Within B3LYP-D4/C-PCM, the third transition state in the aqueous cleavage of the Ge-O bond of Ge(OH)3-OGe(OH)3 (a cluster model of GeO2) by oxalic acid (3 further explicit waters, etchant at 1 mol/L, associative path; at this point: Ge-O forms and H transfer) is found to have a Ge-O distance (bond to the leaving group) of 1.811 Å, a magnitude of the imaginary frequency of 560 cm-1, a Ge-O distance (forming bond) of 2.389 Å and an angle between the forming bond and the bond to the leaving group of 75 degrees.
an additional titanium atom in the amorphous Ta4N5 matrix (optimized from starting points in the largest free-volume pockets, avg. over sites) was studied in r²SCAN (remark: not checked against measurements; a learned potential made the glass; an estimate, as the glass settled further at some sites), where its solution energy (against bulk Ti) equals -1.48 eV.
An ordered monolayer of the thiol C4H10S (R-SH → RS* + H*, R = butyl, H* on a surface anion) on clean rutile GeO2 (110) surface (molecular coverage 3.74 nm⁻², 2 per periodic cell) was studied in r²SCAN+rVV10 on rev-vdW-DF2 geometries (remark: this kind of calculation missed its lab check; sensitive to the slab's thickness; such changes were mostly too negative), where its change in work function on coating (the step in the vacuum level, with no band bending) equals -1.90 eV.
Within r²SCAN, N on O's site next to Ta on Zr's site in monoclinic ZrO2 [P21/c] (charge 0, on the O site with 4 Zr at 2.15 to 2.27 Å) is found to have a Bader charge of O (mean over 2 atoms 2.2 Å from the defect's centre, the lower in value of 2 sorts there) of -1.33 e, a Bader charge of O (one atom 2.2 Å from the defect's centre, the higher in value of 2 sorts there) of -1.27 e, a Bader charge of O (one atom 2.6 Å from the defect's centre) of -1.27 e, a Bader charge of Zr (mean over 2 atoms 2.7 Å from the defect's centre) of 2.62 e, a Bader charge of O (one atom 2.7 Å from the defect's centre) of -1.33 e and a Bader charge of Zr (one atom 3.1 Å from the defect's centre) of 2.64 e.
Within HSE06 on r²SCAN geometries, an O atom (neighbours Ga at 1.89 Å (which has 5 O), Zn at 1.91 Å (4 O), Ga at 1.92 Å (5 O); 3.2 Å from the defect) at interstitial H (charge -1; as H on metal; nearest metals Ga at 1.6 Å, Zn at 1.8 Å, Ga at 3.0 Å, Ga at 3.1 Å and Ga at 3.2 Å) in a-GaZnO (Ga:Zn = 2:1) (remark: such values missed their lab check; a learned potential made the glass; usually not the lowest form at this charge; includes a lasting rearrangement of the glass) is found to have a quadrupole coupling C_Q of ¹⁷O of 4.63 MHz and a field-gradient asymmetry η of 0.24.
Within ωB97M-V//ωB97X-D3(BJ), the gas-phase abstraction Rh(MeCp)(chd) + H → Rh(cyclo[CH2CHCHCHCHCH])(MeCp) + H2 (chd: 1,3-cyclohexadiene) (remark: this method missed its lab check on transition metals' reaction enthalpies) is found to have a reaction enthalpy at 298 K of -92.9 kJ/mol, a Gibbs energy of reaction at 100 °C and 1 bar of -104.3 kJ/mol, a Gibbs energy of reaction at 200 °C and 1 bar of -107.4 kJ/mol, a Gibbs energy of reaction at 300 °C and 1 bar of -110.6 kJ/mol and a Gibbs energy of reaction at 400 °C and 1 bar of -113.8 kJ/mol.
Within r²SCAN+rVV10 on rescaled rev-vdW-DF2 geometries, P ingress at the Si-terminated (111) face of CoSi2 (2.0 P nm⁻², initial state: lowest-energy site ≤ 2.58 Å deep, final state: lowest-energy site 2.58–5.16 Å deep) (remark: not checked against measurements; the thin clean slab is slightly more stable with its upper planes slid; metastable, as a structure with a displaced host atom lies over 1 eV lower; a whole plane shifted sideways, so it may depend on the slab's size; a lower minimum on the outer side makes the barrier from there higher; the saddle leads to a state with a displaced host atom; not the effective barrier, as the route passes a lower minimum that would trap the atom) is found to have an energy of the saddle point relative to the starting site (without zero-point energy) of 0.67 eV.
An aluminum dopant on a silicon site (AlSi) in beta-Si3N4 (uncharged, 1 unpaired spin per defect, 1×10^20 defects per cm³, mean over directions) was studied in HSE06 (partly with r²SCAN force constants) + T-matrix and Boltzmann transport (remark: the same calculation in r2SCAN missed its lab check; leaves out scattering by the defect's spin or reorientation; this method makes the pure crystal's conductivity far too high), where its added thermal resistivity at 300 K equals 3.3 m K/kW.
The band of the O-H stretch of weakly hydrogen-bonded OH bonded to Hf and two La (one mode per cell) at the reacting site after the step O-H* + O-HfCl3* → (O)2HfCl2* + HCl (earlier: HfCl4 binds at O-H and loses Cl as HCl) on hydroxylated hexagonal La2O3(0001) at a coverage of 10.0 OH per nm² (1.2 nm² surface cell) was studied in GGA-PBEsol (remark: not checked against measurements; one of several forms of this termination; the product may have lower forms), where its infrared intensity (per cell, field normal to the surface) equals 1.1 km/mol.
decomposition of adsorbed CH3C(C)CH to adsorbed CH3CCH and adsorbed atomic carbon on Al/Co-terminated CoAl(110) was studied in harmonic transition-state theory on rev-vdW-DF2 (remark: this method missed its lab check on barriers), where its log10 of the backward rate constant in s⁻¹ (300 °C, per site at unit coverages) equals 1.1.
Within LDA, perovskite SrZrO3:Mg (1 Mg_Sr per 8 f.u.) (relaxed to zero stress, space group Pm, pseudocubic lattice a ≤ b ≤ c) (remark: not checked against measurements; includes local shifts around the defects) is found to have a mean polar displacement of Zr along a of 0.030 Å, a mean polar displacement of Zr along b of 0.000 Å, a mean polar displacement of Zr along c of 0.065 Å and an ionic polarization from formal charges of 15.9 μC/cm².
Within r²SCAN, B diffusion along the Σ3 (111)[1-10] symmetric tilt grain boundary in fcc Cu (remark: this method missed its lab check) is found to have an activation energy including any defect formation (along [1-10]) of 0.73 eV, an activation energy including any defect formation (along [11-2]) of 0.73 eV, an activation energy in the easiest direction minus the bulk's of -0.23 eV and an activation energy in the easiest direction minus the bulk's, plus the segregation energy of -0.22 eV.
AcBbA BcCaB-stacked bilayer In2S3 (α-In2Se3 structure) with the tetrahedral sides facing each other (under a normal load of 1 GPa, stacking sequence read from the bottom, uppercase = anion) was studied in r²SCAN+rVV10 (remark: not checked against measurements; a layer's own planes slip at some shifts, so it may keep its form only by symmetry), where its interlayer spacing between the facing atomic planes equals 2.867 Å, its electrostatic potential step (vacuum above minus below) equals 23.7 mV, its interlayer shear mode of rigid layers equals 18.2 cm-1, its interlayer breathing mode of rigid layers equals 31.9 cm-1, its mean electrostatic potential at the upper layer's atoms minus the lower's equals 23.0 mV and its electron transfer from the lower layer to the upper equals 0.00 ×10¹² cm⁻².
*CH3CH2OH → *CH3CHOH + *H on CH2CHCH2*-precovered Rh(111), 3.0 CH2CHCH2* nm⁻² (supercell area of 1.01 nm²) was studied in rev-vdW-DF2 (remark: this method missed its lab check on clean surfaces' barriers), where its activation barrier from the adsorbed reactant equals 0.71 eV and its reverse activation barrier from the separately adsorbed products equals 0.54 eV.
Within PBEsol ΔSCF on r²SCAN geometries, the titanium–gallium complex (TiIn–GaIn) in cubic In2O3 (charge +1, on the In site with 6 O at 2.13 to 2.23 Å, atom: Ga with 5 O at 1.97 to 2.06 Å, part of the defect) (remark: such values missed their lab check, which had only other elements) is found to have a core-level Ga 2p binding-energy shift (relative to Ga on In's site at charge 0) of 0.51 eV.
Random substitution of aluminum by indium in Al3Sc [Pm-3m, no. 221] (8% of Al sites, equivalent to 5.8 per 100 total lattice sites) was studied in GGA-PBEsol, where its density of states at the Fermi level equals 0.34 states/(eV atom).
CH3CH2I(ads) → CH3CHI(ads) + H(ads) on Mo(110) at a Cl precoverage of 8.9 nm⁻² (supercell area of 1.12 nm²) was studied in r²SCAN+rVV10//rev-vdW-DF2 (remark: the same calculation in rev-vdW-DF2 missed its lab check on clean surfaces' barriers; the layer rearranges into a higher form than its reference, and a lower one may exist; the clean surface's value is doubtful; it binds differently on the clean surface), where its energy of the transition state less that on the clean surface, both relative to the gas equals 2.71 eV.
Within r²SCAN, the nitrogen–lanthanum complex (NO–LaHf) in HfZrO4 [Pc, no. 7] (polar orthorhombic phase, Hf and Zr in alternate (001) planes, charge 0, at a 4-fold site of O, C1 symmetry, local vibrational mode: the only one, mainly a stretch of O-N) (remark: may lie within the host's longitudinal optical band) is found to have a share of the mode's kinetic energy (on the defect's N) of 0.49 and a share of the mode's kinetic energy (on an O 1.52 Å from the defect's N) of 0.43.
Within DD-r²SCAN, a titanium vacancy defect (VTi) in anatase (TiO2) (total spin moment of 1 μB in the -1 charge state and 0 μB in the -2 charge state, with a metastable structure in the -1 charge state) (remark: one charge is never the lowest (negative U); the carrier changes its orbital on the way; the host also self-traps holes; from an extrapolated curve; such barriers missed their lab check, and real ones can be far lower) is found to have a classical capture barrier from the configuration-coordinate curves (hole capture at charge -2) of 0.02 eV.
Diffusion of interstitial bromine in Ti5Si3 [P63/mcm, no. 193] was studied in r²SCAN (remark: not checked against measurements), where its migration barrier for diffusion in three dimensions (without zero-point energy) equals 6.72 eV and its migration barrier for diffusion in three dimensions (with zero-point energy) equals 6.71 eV.
C diffusion along the Σ7 (321)[-111] symmetric tilt grain boundary in fcc Au was studied in r²SCAN (remark: this method missed its lab check), where its energy of the substitutional C above the most stable state of C there equals 0.36 eV and its energy of the interstitial C above the most stable state of C there equals 0.00 eV.
Within HSE06 ΔSCF on r²SCAN geometries, an O atom (neighbours Ga at 1.80 Å (which has 3 O), Zn at 2.06 Å (4 O), Zn at 2.11 Å (4 O), Zn at 2.16 Å (4 O); 2.41 Å from the defect) at an O vacancy (charge +2; the missing O was bonded to 2 Ga and 1 Zn; nearest metals Ga at 1.9 Å, Zn at 2.2 Å, Zn at 3.3 Å, Zn at 3.5 Å and Zn at 3.5 Å) in amorphous Ga-Zn oxide (Ga:Zn = 1:5) (remark: not checked against measurements; a learned potential made the glass; includes a lasting rearrangement of the glass; without the cell's charged background, about 0.2 eV higher per unit of positive charge) is found to have a core-level O 1s binding-energy shift (relative to its element's mean in the defect-free film) of 0.64 eV.
Within HISS, N on O's site near the interface of amorphous HfO2 on amorphous In2O3 (0.6 Å into the amorphous In2O3 from interface 1) (remark: one site in one model; shallow levels aren't counted; includes a wider rearrangement of the stack; a more oxidized form may be more stable) is found to have a stable charge with the Fermi level at the VBM of amorphous In2O3 of 5 e and a stable charge with the Fermi level at the CBM of amorphous In2O3 of -1 e.
Within TASK on r²SCAN geometries, cubic BN (F-43m) doped with Se on 6.25% of the N sites (5.3×10²¹ cm⁻³) (neutral dopants in a periodic supercell, undoped r2SCAN lattice parameters, without SOC) (remark: not checked against measurements) is found to have a shift on doping of the lowest level into which the valence band edge splits of -1.390 eV, a spectral weight of the lowest level into which the valence band edge splits of 14 %, a shift on doping of the second-lowest level into which the valence band edge splits of 0.369 eV and a spectral weight of the second-lowest level into which the valence band edge splits of 82 %.
An iron interstitial defect (Fe_i) in NbN [P-6m2, no. 187] was studied in RPBE on r²SCAN geometries (remark: not checked against measurements), where its solution energy (against bulk Fe) equals 6.23 eV.
Within PBEsol (partly with r²SCAN force constants) + T-matrix and Boltzmann transport, Be on Ga's site in ZnInGaO4 [R3m] (ordered model, charge +1, no free-carrier scattering, 1e20 defects/cm³) (remark: the same calculation in r2SCAN missed its lab check on dopants that give free carriers; the defect's scattering is probably a little low; the real, disordered material conducts heat much less well) is found to have a mean phonon-defect scattering rate (0.5 THz) of 0.033 ns⁻¹, a mean phonon-defect scattering rate (1 THz) of 0.51 ns⁻¹, a mean phonon-defect scattering rate (1.5 THz) of 3.8 ns⁻¹, a mean phonon-defect scattering rate (2 THz) of 67 ns⁻¹, a mean phonon-defect scattering rate (3 THz) of 91 ns⁻¹ and a mean phonon-defect scattering rate (4 THz) of 67 ns⁻¹.
Within rev-vdW-DF2//r²SCAN+rVV10, the reaction S (adatom) + Si (top layer) → S (top layer) + Si (adatom) (incorporation of an adatom) on clean Si(001)-2x1 with its in-plane lattice constant changed by +3.0% (2.51 nm² supercell) (remark: not checked against measurements; a bare dimer is flat rather than buckled in some state; on this stretched face a flat dimer may be lower) is found to have an incorporation energy (negative if favourable) of 0.72 eV.
An O atom (bonded to 1 In and 2 Ga; 3.01 Å from the defect) at an O vacancy holding two H (charge +2; as one H on metal and a hydroxyl; the missing O was bonded to 1 In, 1 Ga and 1 Zn; nearest metals Ga at 2.1 Å, Zn at 2.2 Å, In at 2.7 Å, Ga at 2.8 Å and Zn at 3.1 Å) in amorphous 1:4:1 indium-gallium-zinc oxide was studied in r²SCAN (remark: not checked against measurements; a learned potential made the glass; without the cell's charged background, about 0.2 eV higher per unit of positive charge; with the core hole its sign may differ), where its initial-state O 1s binding-energy shift (relative to its element's mean in the defect-free film) equals -0.03 eV and its initial-state O 1s binding-energy shift (relative to the same atom without the defect) equals 0.32 eV.
Within r²SCAN+rVV10 on rev-vdW-DF2 geometries, an ordered monolayer of the alkene C12H7F17 (Si-H* + R-CH=CH2 → Si-CH2CH2R*, R = 1H,1H,2H,2H-perfluorodecyl) on H-terminated Si(110) (one H per surface Si atom) (remark: not checked against measurements; a small difference, which magnifies errors) is found to have a reaction energy per added molecule (on going from 2.39 to 3.19 per nm², negative if favourable) of -2.4 eV.
Within harmonic transition-state theory on rev-vdW-DF2, the reaction SiHOCH(CH3)2* → SiOCH(CH3)2* + H* on Si/Ti-terminated C54-TiSi2(131) (axes a < b < c) (remark: this method missed its lab check on barriers) is found to have a log10 of the forward rate constant in s⁻¹ (200 °C) of 7.6, a log10 of the forward rate constant in s⁻¹ (300 °C) of 8.6, a log10 of the forward rate constant in s⁻¹ (400 °C) of 9.3 and a log10 of the backward rate constant in s⁻¹ (300 °C, per site at unit coverages) of 8.4.
Within r²SCAN, an O atom (bonded to 3 Ga; 2.90 Å from the defect) at an O vacancy holding one H (charge -1; as H on metal; the missing O was bonded to 3 Ga; nearest metals Ga at 2.0 Å, Ga at 2.0 Å, Ga at 2.6 Å, Ga at 2.7 Å and Ga at 3.0 Å) in non-crystalline Ga2O3 (remark: such values missed their lab check; a learned potential made the glass; metals trap two of the electrons) is found to have a quadrupole coupling C_Q of ¹⁷O of 4.12 MHz and a field-gradient asymmetry η of 0.54.
Within r²SCAN, CdS [F-43m] (in shear on (111) along [11-2], other stresses relaxed) (remark: not checked against measurements; another distortion may set in much earlier) is found to have an engineering shear strain at the peak stress of 43.5 %.